First-principles data

LDA run on LaBiAl2O6 [R3] finished: lowest ω_opt(Γ) (< 0 if imaginary) = 85.46 cm⁻¹
PET-MAD-S 1.6 (machine-learned potential) run on Ir4PtAl5 [P4/mmm] (remark: doubtful: it relaxed to a cell whose proportions differ from the given one's by over 8%) finished: lowest ω_opt(Γ) (< 0 if imaginary) = 60.25 cm⁻¹
SevenNet-l3i5 (machine-learned potential) run on Ag4SiGeSe5S [Cm] finished: E_f = -0.23 eV atom⁻¹
B1WC run on RbCl2 [I4/mmm] finished: theoretical electronic band gap = 4.21 eV